We ran r2SCAN+U ΔSCF, scaled to measurement on Ca2SiO4 (Fd-3m) and found that its predicted lowest 4f → 5d excitation energy of Eu²⁺ is 0.74 eV.